- tetragonal Sc2CuAg (No. 123): r2SCAN reflectance (450 nm) 34 %, reflectance (550 nm) 37 %, reflectance (633 nm) 50 %, reflectance (650 nm) 51 %
- monoclinic Ni7Si3 (No. 12): r2SCAN reflectance (450 nm) 49 %, reflectance (550 nm) 54 %, reflectance (633 nm) 58 %, reflectance (650 nm) 58 %
- tetragonal ScMg2TiCu4 (No. 123): r2SCAN reflectance (450 nm) 43 %, reflectance (550 nm) 48 %, reflectance (633 nm) 51 %, reflectance (650 nm) 52 %
- hexagonal MnPtGa (No. 189): r2SCAN reflectance (450 nm) 48 %, reflectance (550 nm) 50 %, reflectance (633 nm) 47 %, reflectance (650 nm) 48 %